Co₂Ir₃Zn₃ in Pmmm, superlattice period 1 + 1
functional: GGA-PBEsol
mean interatomic distance between zinc and its 12 nearest neighbouring atoms: 2.628 angstrom